Computed values

| formula | case | theory | remark | result |
|---|---|---|---|---|
| one Ti atom on free-standing graphene with a trivacancy | where it lands | r²SCAN+rVV10 | this method missed its lab check | perpendicular distance from the mid-plane of the sheet 0.01 Å |
| single Mg atom on freestanding pristine monolayer 1T-ZrS₂ | in its adsorbed configuration | r²SCAN+rVV10 | this method missed its lab check | perpendicular distance from the mid-plane of the sheet 2.55 Å |
| single Bi atom on a freestanding 1L graphene sheet with no defects | at the energy maximum along the penetration reaction coordinate | r²SCAN+rVV10 | - | perpendicular distance from the mid-plane of the sheet 0.00 Å; Bader effective charge of Bi, positive for electron loss 1.29 e; shortest Bi–C interatomic distance 2.10 Å; energy penalty for distorting the sheet 15.35 eV |
| one Cu atom on free-standing monolayer h-BN with a four-atom hole (one B and its three neighbours) | where it lands | r²SCAN+rVV10 | this method missed its lab check | perpendicular distance from the mid-plane of the sheet 0.00 Å |
| isolated Li atom on free-standing monolayer 1H-MoS₂ containing a tilt grain boundary of misorientation angle 21.8° made of 5- and 7-membered rings with Mo-Mo homoelemental bonds | in its adsorbed configuration | r²SCAN+rVV10 | this method missed its lab check | perpendicular distance from the mid-plane of the sheet 2.34 Å |
| one zinc atom on a suspended hexagonal BN single layer with a four-atom nanopore centred on a missing B site, its three neighbours also missing | at the energy maximum along the penetration reaction coordinate | r²SCAN+rVV10 | - | perpendicular distance from the mid-plane of the sheet 0.00 Å; Bader effective charge of Zn, positive for electron loss 0.38 e; site-projected moment of Zn (Hirshfeld scheme) 0.00 Bohr magnetons; total spin moment M_tot 0 Bohr magnetons; shortest Zn–B interatomic distance 2.38 Å; energy penalty for distorting the sheet 0.58 eV |
| one Mo atom on free-standing monolayer 1H-MoS2 with one Mo vacancy | where it lands | r²SCAN+rVV10 | this method missed its lab check | perpendicular distance from the mid-plane of the sheet 0.00 Å |
| single Sn atom on freestanding 1H-phase TaS₂ monolayer with two S vacancies on opposite faces at nearest sites | at the energy maximum along the penetration reaction coordinate | rev-vdW-DF2 | - | perpendicular distance from the mid-plane of the sheet 0.10 Å; Bader effective charge of Sn, positive for electron loss -0.09 e; site-projected moment of Sn (Hirshfeld scheme) 0.00 Bohr magnetons; total spin moment M_tot 0 Bohr magnetons; shortest Sn–Ta interatomic distance 2.63 Å; energy penalty for distorting the sheet 2.53 eV |
| W adatom on free-standing graphene with a divacancy having 4 edge C atoms substituted by N | in its adsorbed configuration | r²SCAN+rVV10 | this method missed its lab check | perpendicular distance from the mid-plane of the sheet 0.66 Å |
| single Mo atom on freestanding pristine monolayer 1T-SnS₂ | at the preferred binding site | r²SCAN+rVV10 | - | perpendicular distance from the mid-plane of the sheet 0.09 Å; Bader effective charge of Mo, positive for electron loss 1.44 e; site-projected moment of Mo (Hirshfeld scheme) 1.73 Bohr magnetons; total spin moment M_tot 2 Bohr magnetons; shortest Mo–S interatomic distance 2.40 Å; shortest Mo–Sn interatomic distance 3.11 Å |
| one Al atom on a perfect, vacancy-free 1H-MoSe₂ ML sheet (freestanding) | at the energy maximum along the penetration reaction coordinate | r²SCAN+rVV10 | - | perpendicular distance from the mid-plane of the sheet 0.79 Å; Bader effective charge of Al, positive for electron loss 2.11 e; site-projected moment of Al (Hirshfeld scheme) 0.06 Bohr magnetons; total spin moment M_tot 1 Bohr magnetons; shortest Al–Se interatomic distance 2.24 Å; shortest Al–Mo interatomic distance 2.47 Å |
| 1T-TiS₂ monolayer, free-standing, with adjacent upper-face and lower-face S vacancies at minimum separation and one Mg atom | at the energy maximum along the penetration reaction coordinate | r²SCAN+rVV10 | - | perpendicular distance from the mid-plane of the sheet 0.00 Å; Bader effective charge of Mg, positive for electron loss 1.63 e; site-projected moment of Mg (Hirshfeld scheme) 0.00 Bohr magnetons; total spin moment M_tot 0 Bohr magnetons; shortest Mg–S interatomic distance 2.52 Å; shortest Mg–Ti interatomic distance 2.71 Å |